Computed values

An O atom (bonded to 2 In and 1 Ga; to 3 In and 1 Ga without the defect; 2.36 Å from the defect) at an O vacancy holding one H (charge +1; as H on metal; the missing O was bonded to 3 In and 1 Ga; nearest metals In at 1.9 Å, In at 2.1 Å, Ga at 2.4 Å, In at 2.4 Å and Ga at 3.3 Å) in am-InGaZnO4 was studied in HSE06 on r²SCAN geometries (remark: such values missed their lab check; a learned potential made the glass; includes a lasting rearrangement of the glass), where its C_Q (e²qQ/h) of ¹⁷O equals 6.21 MHz.

Within transition-state theory on r²SCAN+rVV10, tricarbonyl(1,3-cyclohexadiene)ruthenium adsorbed on a full inhibitor layer of acetic acid (bound by AcOH + OH* → C2H3O2* + H2O; 3.4 per nm²) on amorphous SiO2 surface with an OH density of 4.1 nm⁻² (at a gas pressure of 10 Pa, in a 1.45 nm² simulation cell) (remark: not checked against measurements; one patch of a glass that a learned potential made; the slab has a lower form; with estimated vibrations) is found to have a log₁₀ of the equilibrium fractional surface coverage of the undissociated molecule at 250 °C, reactions excluded of -7.9.

Within ωB97M-V//r²SCAN+rVV10, H2O adsorbed on a full inhibitor layer of ethanol (bound by EtOH + OH* → C2H5O* + H2O; 5.9 per nm²) on amorphous HfO2 surface with an OH density of 6.7 nm⁻² (1.19 nm² of surface per supercell) (remark: r2SCAN+rVV10 missed its lab check on layers' densities and losses; one patch of a glass that a learned potential made; the reference surface relaxed to a lower form) is found to have a molecular adsorption energy, E(surface + molecule) − E(surface) − E(molecule) of -1.13 eV.

dissociation of adsorbed cyclo[C(C(C)(CH3))CHCHC(CO)CHCH] into cyclo[C(C(C)(CH2))CHCHC(CO)CHCH]* and H* on Ru(10-11) was studied in r²SCAN+rVV10//rev-vdW-DF2 (remark: the same calculation in rev-vdW-DF2 missed its lab check), where its transition-state energy relative to the adsorbed reactant equals 0.65 eV.

Within r²SCAN+rVV10, the band of the torsion of SiH2 bonded to Si (mixed with the motion of the slab's own bonds; the lower in wavenumber of 2 such; one mode per cell) at the reacting site after the step Si2H6(g) → Si2H5* + H* (at the two atoms of one dimer (bare Si and bare Ge)) on clean Si(001)-2×1 (2.4 nm² cell) (remark: the product may have lower forms; less sure, as it couples to atoms that were held) is found to have a band position (harmonic approximation) of 322 1/cm and an ω_harm (D in place of H) of 245 1/cm.

Within LC-ωPBE, As_2O≡Ga• near Al2O3 on cation-terminated In0.5Ga0.5As(001) (0.5 Å into the In0.5Ga0.5As from interface 2, the lower cation-terminated (001) face of In0.5Ga0.5As against Al2O3, total charge 0, reaction: among the atoms of Ga• + HF, a step that breaks In-As, In-F, Al-O and O-H and forms Ga-F, In-H and Al-F) (remark: one path at one site in one model; not checked against measurements) is found to have an energy of the separated products relative to the separated reactants of 0.16 eV.

Cleavage fracture on a (111) plane decorated with Ge_Ag substitutional defects in silver in Fm-3m (germanium sheet concentration 3.42/nm², equivalent to 1 in every 4 primitive planar cells, neutral supercell, split at an interlayer distance of 2.37 Å) was studied in r2SCAN, where its unrelaxed separation energy at an opening displacement of 2.2 Å equals 1.500 J/m² and its decohesion energy for complete rigid separation equals 1.674 J/m².